Calculated properties

crystal & space group & system & functional & remark & result \\
\hline
HfZr$_{2}$NbO$_{8}$ & R-3m, #166 & - & r²SCAN+rVV10 & - & atomic volume 10.7 Å³ per atom \\
Ce2RuFeSi2 & P-4m2 & - & GGA-PBEsol & - & atomic volume 18.3 Å³ per atom \\
rock-salt HfC & - & [001]–[110] shear strain: +1.12% & DFT-LDA & - & near-Fermi-level density of states (DOS, window half-width ≈ 0.2 eV) 0.144 states/eV per atom; strain energy 0.812 meV atom⁻¹; shear stress 1.986 GPa \\
BaSrHfTiO$_{6}$ & F-43m, #216 & - & MACE-MPA-0+D3(BJ) (machine-learned potential) & - & atomic volume 13.3 Å³ per atom \\
ordered HgSe$_{0.5}$Te$_{0.5}$ & P-4m2, #115 & [110]–[001] shear strain: +5.4% & GGA-PBE & - & mean nearest-neighbour (NN) spacing 2.758 Å; shortest Te–neighbor distance in the first coordination shell 2.835 Å; maximum first-shell Te–neighbour separation r$_{max}$ 2.887 Å \\
CdO & - & sheet & DFT-LDA & doubtful & work function 4.47 eV \\
FeZnAsCl & Cm, #8 & biaxially strained by +2.4% in the (001) plane & DFT-LDA & - & total magnetic moment per atom 0.00 μB per atom \\
ZrPt$_{3}$Si$_{3}$Ge & Pm, #6 & - & GGA-PBE & - & calculated band gap E$_{g}$ 0.00 eV \\